Ag₇Cu₂(100) surface (C2/m), 13.0-Å-thick slab by DFT (LDA) → DOS near EF (about ±0.2 eV) 0.296 states/eV per atom
CoNiSi(110) surface (Pnma), 5.9-Å-thick slab by DFT (r2SCAN) → DOS near EF (about ±0.2 eV) 0.483 states/eV per atom, electron spin polarization in an energy window around EF -30.54 %, maximum local spin moment 1.628 μ_B